Within r²SCAN, cleavage fracture on (110) planes in AlFe [Pm-3m] (both surfaces Fe–Al terminated, initial interplanar distance 2.01 Å at the cleavage plane) (remark: a lower, probably false magnetic state was set aside) is found to have a rigid decohesion energy at an opening of 0.15 Å of 0.168 J/m^2, a rigid decohesion energy at an opening of 0.3 Å of 0.573 J/m^2, a rigid decohesion energy at an opening of 0.45 Å of 1.100 J/m^2, a rigid decohesion energy at an opening of 0.6 Å of 1.671 J/m^2, a rigid decohesion energy at an opening of 0.8 Å of 2.414 J/m^2 and a rigid decohesion energy at an opening of 1.05 Å of 3.214 J/m^2.
Within ωB97M-V//PBE0-D3(BJ), the gas-phase reaction WCl3(NMe2)3 → WCl3(NMe2)2 + NMe2 (remark: not checked against measurements; unsure, as CCSD(T) disagrees) is found to have an enthalpy of bond dissociation at 298 K of 183.6 kJ mol⁻¹, a reaction free energy at 298 K and 1 bar of 122 kJ mol⁻¹, a reaction free energy at 500 K and 1 bar of 80 kJ mol⁻¹ and a reaction free energy at 700 K and 1 bar of 38 kJ mol⁻¹.
Within ωB97M-V//PBE0-D3(BJ), the gas-phase reaction Al(NiPr2)3 → Al(NiPr2)2 + NiPr2 (remark: not checked against measurements) is found to have an enthalpy of bond dissociation at 298 K of 381.2 kJ mol⁻¹, a reaction free energy at 298 K and 1 bar of 310 kJ mol⁻¹, a reaction free energy at 500 K and 1 bar of 263 kJ mol⁻¹ and a reaction free energy at 700 K and 1 bar of 217 kJ mol⁻¹.
the reactant complex of the gas-phase oxidative addition Ru(dmbd)(CO)2 + SiH2Cl2 → Ru(SiH2Cl)(dmbd)Cl(CO)2 (singlet; dmbd: 2,3-dimethylbutadiene) was studied in ωB97X-D3(BJ), where its Si–Cl separation for the bond that undergoes scission in the reaction equals 2.09 Å, its silicon-chlorine bond order from Mayer analysis for the bond that the reaction breaks equals 1.07, its Ru-Si bond distance (bond that forms during the reaction) equals 2.36 Å, its ruthenium-silicon bond order from Mayer analysis for the bond that the reaction forms equals 0.80, its Ru-Cl bond distance (bond that forms during the reaction) equals 3.70 Å and its ruthenium-chlorine bond order from Mayer analysis for the bond that the reaction forms equals 0.03.
The recoil ejection of SiCl from the surface of (2×1)-reconstructed silicon (100) surface with one chlorine atom bonded to each dimer atom (9.525 eV of recoil energy imparted along the outward normal to the entire SiCl moiety, attached via 3 Si–Si bonds with its Si lying 1.94 Å beneath the topmost atom, 1.18 nm² simulation cell, 0 K, single run) was studied in r²SCAN molecular dynamics, where its outward z-displacement of SiCl at time 120.16 fs equals 3.53 Å and its outward z-displacement of SiCl at time 153.35 fs equals 4.01 Å.
Ni(CH3CH(CH3)NC(CH2)NCH(CH3)CH3) adsorbed on Ni/Si-terminated NiSi(111) was studied in rev-vdW-DF2, where its d(Ni_ads–Si_surf), shortest equals 2.22 Å, its d(C_ads–Si_surf), shortest equals 2.03 Å, its d(N_ads–Si_surf), shortest equals 1.75 Å, its length of the longest C-C bond within the adsorbed species equals 1.53 Å, its max. C-N bond length (adsorbate) equals 1.50 Å and its Ni–N bond length in the adsorbate equals 2.00 Å.
Within HISS, a near-interface O vacancy in a-Al2O3/β-Ga2O3(-201) (1.0 Å into the amorphous Al2O3 from interface 2, at a site bonded to 3 Al, Fermi level at the VBM of β-Ga2O3, against O2 molecules) (remark: one site in one model; a lower structure may be missing; not checked against measurements) is found to have an E_f (q = +2) of -3.80 eV.
removal of one neutral fluorine atom from gaseous TiF3⁻ to leave TiF2⁻ was studied in ωB97M-V//ωB97X-D3(BJ) (remark: not checked against measurements), where its dissociation energy D_0 equals 6.28 eV.
Within RPBE//rev-vdW-DF2, Mo(CO)3 adsorbed on Mo(110) precovered with 11.4 O per nm² (1.75 nm² cell) (remark: the same calculation in rev-vdW-DF2 missed its lab check on clean surfaces; the layer rearranges into a higher form than its reference, and a lower one may exist; the layer has a lower arrangement that the search missed; the clean surface's cell may differ in width) is found to have a ΔE_ads relative to the clean surface (positive = weaker adsorption) of 2.56 eV.
the aqueous conversion of [SnF(OH)(H2O)2] (seesaw, singlet) to [SnF(OH)] (bent, singlet) (water gained or lost referenced to the liquid) was studied in ωB97M-V/SMD//B3LYP-D4 with no outer waters (remark: not checked against measurements), where its ΔG⦵ at 25 °C equals 11.1 kJ mol⁻¹.
dissociation of adsorbed TiF2 into adsorbed TiF and an adsorbed F atom on Al-terminated γ-TiAl(110) was studied in harmonic transition-state theory on optB88-vdW//rev-vdW-DF2 (remark: the same calculation in rev-vdW-DF2 missed its lab check on barriers), where its base-10 logarithm of the forward reaction rate constant in s⁻¹ at 200 °C equals 1.1, its base-10 logarithm of the forward reaction rate constant in s⁻¹ at 300 °C equals 3.2, its base-10 logarithm of the forward reaction rate constant in s⁻¹ at 400 °C equals 4.6 and its log₁₀(k_−1/s⁻¹), reverse step, per site with θ = 1 for each reacting adsorbate, T = 300 °C equals 9.6.
Within r²SCAN on r²SCAN+rVV10 geometries, intact adsorbed MoF6 on pristine W(110) (adsorbed at a surface density of 0.88 × 10¹⁴ per cm²) (remark: partly dissociated, with a bond stretched by over 18%; at best metastable, as a reacted form is lower) is found to have a work function Φ of the adsorbate/substrate system of 5.92 eV.
The reaction Mn* + 2 Cl* + 2 NH3(g) → Mn vacancy + MnCl2(NH3)2(g) at a top Mn atom (originally bonded to 5 Cl) on MnCl2(10-14) (1.58 nm² cell) was studied in RPBE//r²SCAN+rVV10 (remark: not checked against measurements), where its energy change of the overall reaction per etched atom equals -0.34 eV.
Within r²SCAN+rVV10, an isolated slab with 6 metal-atom layers built from bulk ferroelectric Pca21 Hf0.5Zr0.5O2 in the (011) orientation (polar along c, Hf and Zr ordered in alternate layers, positive face carrying 1 extra OH⁻ and negative face 1 extra H⁺ per 37 Å²) (remark: not checked against measurements) is found to have an average bond length of 2-fold coordinated O at the positive polar surface of 1.98 Å, an average Bader charge of 2-fold coordinated O on the positive polar surface of -1.26 e, an average bond length of 3-fold coordinated O at the positive polar surface of 2.10 Å, an average Bader charge of 3-fold coordinated O on the positive polar surface of -1.30 e, an average bond length of OH coordinated to 1 cation on the positively polarized surface of 1.94 Å and a mean Bader charge on OH bonded to 1 cation at the positive polar face of -0.63 e.
Within RPBE on r²SCAN+rVV10 geometries, (0001)-oriented wurtzite-type AlN between Ti(0001) electrodes at zero bias (8 cation planes thick, hcp Ti strained to fit the film, single domain) (remark: the same calculation in HSE06 missed its lab check; the electrode is strained by up to 5.9%; an interface reacted) is found to have an electron Schottky barrier height with polarization pointing away from the interface of 1.78 eV, a Φn (P pointing toward the interface) of 2.80 eV, a p-type SBH (polarization away from the interface) of 2.59 eV and a hole Schottky barrier height with polarization pointing toward the interface of 1.57 eV.
Within harmonic transition-state theory on optB88-vdW//rev-vdW-DF2, SiClN(CH3)2* → N(CH3)2* + SiCl* on the Si-terminated C49-TiSi2(021) surface (a < c < b) (remark: the same calculation in rev-vdW-DF2 missed its lab check on barriers) is found to have a base-10 logarithm of the forward reaction rate constant in s⁻¹ at 200 °C of 10.1, a base-10 logarithm of the forward reaction rate constant in s⁻¹ at 300 °C of 10.6, a base-10 logarithm of the forward reaction rate constant in s⁻¹ at 400 °C of 11.1 and a log₁₀(k_−1/s⁻¹), reverse step, per site with θ = 1 for each reacting adsorbate, T = 300 °C of 7.4.
Within ωB97X-D3(BJ), gaseous GaMe2(AsH3) (name: (arsine)dimethylgallium) is found to have a Hirshfeld atomic charge of Ga of 0.19 e, a net charge on each methyl ligand from Hirshfeld population analysis of -0.19 e, a Hirshfeld charge on the arsine ligand of 0.19 e, a Hirshfeld spin population on the Ga atom of 0.68, a Hirshfeld spin population on each methyl ligand of 0.09 and a Hirshfeld spin population on the arsine ligand of 0.14.
an isolated slab with 6 metal-atom layers built from bulk ferroelectric Pca21 ZrO2 in the (001) orientation (polar axis c, 1×2 cell, with 2 × (OH⁻ added on the positive face and H⁺ added on the negative face), doped with 1 Ge for Zr per 53 Å² cell, dopants in the middle layers) was studied in r²SCAN on r²SCAN+rVV10 geometries (remark: not checked against measurements), where its solution energy E_sol of Ge from rutile-type GeO2, with release of monoclinic ZrO2 equals 0.709 eV per Ge.
Within scalar-relativistic Hartree-Fock, a free pair of neutral zinc and cadmium atoms (most stable electronic state found, E = 0 for the dissociated atoms) (remark: not checked against measurements) is found to have an E_int at R = 2.4 Å of 1.212 eV, an E_int at R = 2.6 Å of 0.760 eV, an E_int at R = 2.8 Å of 0.497 eV and an E_int at R = 3 Å of 0.326 eV.
Within rev-vdW-DF2 with HSE06 band edges, Re on In's site in bixbyite In2O3 [Ia-3] (on the 24d site with 6 O neighbours at a mean 2.19 Å, with the pure elements as reservoirs) (remark: a lower state may be missing; not checked against measurements) is found to have an E_form (EF at midgap) of -1.52 eV and a most stable charge state with the Fermi level at midgap of 3 e.
Within HSE06 ΔSCF, an Al atom (bonded to 5 O at 1.79 to 1.99 Å; 5.6 Å into the amorphous Al2O3 from the interface) in a stack of amorphous SiO2 with an amorphous Al2O3 overlayer (remark: atoms' shifts narrowly missed their lab check; one small model of the interface; the frozen core made Al's shifts 12% off in test molecules) is found to have an Al 2p chemical shift from the average binding energy in the bulk-like region of the amorphous Al2O3 of 0.16 eV.
polar orthorhombic Pca2₁ ZrO2 with Y on an Zr site paired with a vacant O site at the 180° domain wall on (010) (tetragonal mode preserved across the wall, polar layers in registry, charge state +1, defect pair at (0, 0, 0) and (-0.25, -0.25, -0.25) in the nonpolar parent cell, 3-fold coordinated O site, one pair per 54 Å² of wall, wall motion with O remaining inside its cation tetrahedron) was studied in HSE06 on r²SCAN+rVV10 geometries (remark: not checked against measurements; the defect's form is only metastable; the wall slides freely from some places; only estimated from the clean wall's barrier; uncorrected for its images' field, which can attract the wall), where its highest overall energy barrier for domain-wall motion past the defect in the easier direction equals 1.128 eV and its maximum cumulative energy rise as the domain wall passes the defect, harder direction equals 1.166 eV.
The reaction [C4H12NSi]H* + Ru(EtCp)2 → [C4H12NSi]Ru(EtCp)* + EtCpH (Ru(EtCp)2 = bis(ethylcyclopentadienyl)ruthenium) at a full inhibitor layer of bis(dimethylamino)dimethylsilane (bound by SiMe2(NMe2)2 + 2 H* → SiC4H13N* + C2H7N; 2.0 per nm²), less one molecule per cell, on amorphous WO3 slab with a surface OH density of 4.1 per nm², modeling the native oxide on tungsten (1.46 nm² periodic slab model) was studied in r²SCAN+rVV10 (remark: not checked against measurements; one patch of a glass that a learned potential made), where its transition-state energy relative to the separated reactants equals 2.36 eV, its activation barrier from the adsorbed state equals 3.45 eV and its final-state energy with products adsorbed, relative to reactants at infinite separation equals 1.39 eV.
the hydrolysis of the Si-Si bond in Si(OH)F2-SiH3 (a cluster model of silicon) in aqueous solution (associative pathway in pure water, 3 extra explicit H2O) was studied in PBE0-D3(BJ)/SMD//B3LYP-D4 (remark: this method missed its lab check), where its complexation free energy at 25 °C (reactant complex minus separated reactants) equals 8.5 kJ mol⁻¹, its Gibbs activation energy ΔG‡ of TS1 measured from the separate reactants (2 H transfers with formation of the Si-O bond, 25 °C) equals 48.4 kJ mol⁻¹, its ΔG(separated reactants → intermediate adduct) at 25 °C equals 31.0 kJ mol⁻¹, its Gibbs free energy of TS2 (Si–Si cleavage with 3 H transfers) relative to the separated reactants at 25 °C equals 90.3 kJ mol⁻¹ and its product-complex free energy at 25 °C, referenced to the free reactants equals -91.6 kJ mol⁻¹.
the gas-phase reaction AlH2(NCO) → AlH2 + NCO was studied in PBE0-D3(BJ), where its Al-N bond distance to the departing ligand in the reactant complex equals 1.769 Å, its summed Wiberg-Mayer bond order to the departing ligand equals 0.77, its relaxed force constant of the cleaved bond, before cleavage equals 369 N/m, its Bader charge of the leaving ligand in the reactant equals -0.86 e and its electronic dissociation energy to frozen fragments equals 523 kJ mol⁻¹.
atomic H adsorbed on amorphous SiO2 with 4.1 Si-CH3 per nm² (coverage 0.69 per nm², reacted: CH4 (with CH3 from the surface, unbound)) was studied in HSE06-D3//r²SCAN+rVV10 (remark: not checked against measurements; one small patch, and a learned potential made the glass; other products may be lower), where its reactive adsorption energy relative to the gas-phase molecule (negative = exothermic) equals -0.75 eV.
An In atom (bonded to 6 O; 2.68 Å from the defect) at interstitial H (charge -1; as a hydroxyl; nearest metals Zn at 2.4 Å, Zn at 2.7 Å, In at 2.7 Å, In at 2.7 Å and In at 2.8 Å) in amorphous In-Ga-Zn oxide (In:Ga:Zn = 1:3:6) was studied in r²SCAN (remark: such values missed their lab check, which had only other elements; a learned potential made the glass; metals trap two of the electrons, and in HSE06 such forms are almost never as stable as charge +1; includes a lasting rearrangement of the glass), where its nuclear quadrupole interaction constant C_Q(¹¹⁵In) equals -334 MHz and its asymmetry parameter η of the electric field gradient tensor equals 0.38.
Within PBEsol, O interstitial in a Pt(111)/monoclinic HfO2(010)/Pt(111) stack (d = 1.9 Å from the electrode's outermost plane, interface 2, 9.4×10¹³ cm^-2) (remark: one site in one model) is found to have a number of electrons the electrode gains from the defect, from Bader analysis of -0.82 and a Bader partial charge of O of -1.07 e.
Pca2₁ HfO2 with 6.25% Sm on cation sites, compensated by vacancies on 1.56% of O sites (0 GPa, Hf30Sm2O63 quasirandom supercell, single configuration) was studied in PBEsol (remark: not checked against measurements), where its mean high-frequency relative permittivity equals 5.09.
Within LAK on r²SCAN geometries, an In atom (bonded to 5 O; 3.67 Å from the defect) at an O vacancy holding two H (charge +2; as one H on metal and a hydroxyl; the missing O was bonded to 2 In and 2 Zn; nearest metals Zn at 1.9 Å, In at 2.2 Å, In at 2.2 Å, Zn at 2.6 Å and Zn at 3.5 Å) in amorphous In-Ga-Zn-O (In:Ga:Zn = 2:1:1) (remark: such values missed their lab check, which had only other elements; a learned potential made the glass) is found to have a nuclear quadrupole interaction constant C_Q(¹¹⁵In) of 180 MHz.
the reaction Ru(CH3C(CH)C(CH2)CH3)(CO)3* → Ru(CO)3* + CH3C(CH)C(CH2)CH3* on Ru(0001) was studied in RPBE//rev-vdW-DF2 (remark: this method puts whole depositions too far uphill), where its reaction energy with each species adsorbed separately equals -0.53 eV.
The initial uptake of MoCl5 after the inhibitor (dimethylamino)trimethylsilane (100 Pa; a layer with a one-molecule gap in each cell wherever it stays) on H-terminated Si(100)-(2×1) (one H per dimer atom) vs. a-SiO2 (4.1 OH/nm²) (p_precursor = 10 Pa) was studied in transition-state theory on optB88-vdW//r²SCAN+rVV10 (no better than guessing on published processes) (remark: r2SCAN+rVV10 missed its lab check on sticking probabilities; first steps on ideal surfaces, not a film's selectivity; one patch of a glass that a learned potential made; the slab has a lower form; this approach missed its lab check on selectivity), where its log10 uptake rate ratio (H-terminated Si/SiO2) at 250 °C equals 1.5.